First-principles data

## Ru(0001) fully covered with fcc-site H, surface Ru atom (bonded to 4 H and 9 Ru, and to Si of the adsorbate; 0.3 Å above the adsorbate-free surface's top heavy atom; one of 2 alike) beside intact adsorbed SiH2(NEt2)2, θ = 0.63 nm⁻²
r2SCAN ΔSCF on r2SCAN+rVV10 geometries results
remark: its lab check passed, but had no case like this; at best metastable, as a reacted form is lower
Ru 3d5/2 core-level binding energy relative to E$_F$ (calibrated against one experimental peak): 279.97 eV
Ru 3d5/2 chemical shift referenced to the substrate's own Ru 3d5/2 line: -0.02 eV
initial-state part of BE(Ru 3d5/2) − BE(substrate Ru 3d5/2): -0.15 eV
relaxation contribution to the Ru 3d5/2 chemical shift with respect to the substrate peak: 0.13 eV